Q: What does r2SCAN give for the 57Fe Mössbauer parameters of Y$_{2}$FeB$_{6}$ (Pbam, No. 55)?
A: The iron isomer shift referenced to α-Fe foil is 0.25 mm/s, the Fe quadrupole splitting is 1.00 mm/s, the V$_{zz}$ at the Fe nucleus is 5.61 ×10²¹ V/m² and the η of the EFG at Fe is 0.66.

Q: What does r2SCAN+rVV10 give for the 57Fe Mössbauer spectrum of C6H16FeN2O6P2 (P-1)?
A: The iron isomer shift referenced to α-Fe foil is -0.26 mm/s, the Fe quadrupole splitting is -0.57 mm/s, the V$_{zz}$ at the Fe nucleus is -3.26 ×10²¹ V/m² and the η of the EFG at Fe is 0.60.